Computed values

PBE0-D3(BJ)/SMD//B3LYP-D4 predicts that H3PO4-mediated Cd–Te bond scission in the CdTe model cluster Cd(OH)(H2O)2-TeH in water (3 further explicit waters, etchant at 1 mol/L, an alternative to the lowest path found, direct path with no adduct) (remark: this method missed its lab check; the metal has fewer neighbors than in many solids, so may react far more easily than its film; the metal may hold too few waters; ωB97M-V's barriers on metals are below measured ones) has an effective activation Gibbs energy at 25 °C (maximum rise above the lowest preceding minimum, reactants included) of 73.2 kJ/mol.